Simulation summary

crystal, symmetry, system, functional, remark, surface energy [J/m²]
211 MAX phase Hf2AlC (11-20) surface, -, 8.1 Å film, N12, doubtful: it includes the strain energy of another functional's geometry, 2.63
Cl1 Gd1 O3 Se1 (010) surface, No. 62, 10.5 Å film, BEEF-vdW, doubtful: it includes the strain energy of another functional's geometry, 0.40
AgSnBi, I4mm, "(110) surface, 11.9 Å film", r2SCAN, -, 0.27
Si2C, P2/m, "(110) surface, 7.7 Å film", BLYP, doubtful: it includes the strain energy of another functional's geometry, 1.35
Cu1 Ga1 Rh1 Ta1 (110) surface, No. 216, 6.5 Å film, PBEsol, -, 2.03
BaPtSi3, I4mm, "(100) surface, 11.0 Å film", GAM, doubtful: it includes the strain energy of another functional's geometry, 0.65
PtSbAs, P213, "(001) surface, 15.6 Å film", r2SCAN, -, 1.01
EuCl2, Pnma, "(010) surface, 4.4 Å film", vdW-DF2, doubtful: it includes the strain energy of another functional's geometry, 0.15
SrSiO3, Pna21, "(010) surface, 22.5 Å film", r2SCAN, -, 0.63
In2Te, Cmcm, "(100) surface, 8.7 Å film", HSE12s, doubtful: it includes the strain energy of another functional's geometry, 0.28
ordered In0.25Al0.75P0.5Sb0.5 (11-20) surface, No. 160, 6.3 Å film, r2SCAN, -, 0.70
Br2 Li4 N1 Na1 (11-20) surface, No. 166, 3.8 Å film, HSE12s, doubtful: it includes the strain energy of another functional's geometry, 0.23
Au1 Hf1 (001) surface, No. 129, 6.3 Å film, PET-MAD-S 1.6 (machine-learned potential), -, 2.79
Co5 Nb1 (100) surface, No. 65, 5.3 Å film, MACE-MPA-0 (machine-learned potential), -, 2.48
La3Zn2Al, P4/mmm, "(110) surface, 13.0 Å film", HISS+SOC, doubtful: it includes the strain energy of another functional's geometry, 0.84
Si6 Ti1 V2 (001) surface, No. 21, 6.4 Å film, LDA, doubtful: it includes the strain energy of another functional's geometry, 2.53
Hf1 O4 W1 (110) surface, No. 109, 4.8 Å film, r2SCAN, -, 1.49
Bi2 Sb2 Te3 (11-20) surface, No. 166, 8.7 Å film, PBEsol+D3(BJ), doubtful: it includes the strain energy of another functional's geometry, 0.71
Ge1 Mn6 V5 (010) surface, No. 65, 12.0 Å film, r²SCAN+rVV10, doubtful: it includes the strain energy of another functional's geometry, 2.60
Au3 Zr1 (100) surface, No. 59, 7.2 Å film, MACE-MPA-0 (machine-learned potential), -, 1.13
iron trialuminide (001) surface, No. 136, 12.6 Å film, PBEsol, -, 2.32
H6 Na2 Pd1 (111) surface, No. 225, 16.7 Å film, r2SCAN, -, 0.21
Co2 Fe2 Ni1 (100) surface, No. 107, 6.1 Å film, PBEsol, -, 2.80
nickel monoaluminide (11-20) surface, No. 156, 8.2 Å film, LDA, doubtful: it includes the strain energy of another functional's geometry, 1.82